Simulation summary

| Formula | Symmetry | System | Functional | Result |
|---|---|---|---|---|
| LaAuGa2Al4 | P4/mmm | - | PBEsol+D3 | N(E) within ~0.2 eV of E$_{F}$ 0.246 states/eV per atom |
| IrNi | #141 | - | r2SCAN | volume per atom 12 Å³/atom |
| VCuAl | #129 | -1% isotropic strain within the (100) plane | PET-OMAD-S (machine-learned potential) | strain energy 1.087 meV/atom; direction-averaged in-plane stress σ$_{ip}$ (positive for tension) -1.290 GPa |
| Ir$_{7}$Ni$_{2}$ | #162 | - | MACE-MPA-0 (machine-learned potential) | c$_{44}$ 149.0 GPa; Poisson's ratio ν$_{H}$ in the Hill approximation 0.288; polycrystalline longitudinal sound velocity 5.477 km s⁻¹; transverse elastic wave velocity in the polycrystal 2.986 km s⁻¹; elastic-constant Debye temperature T$_{D}$ 412.9 K |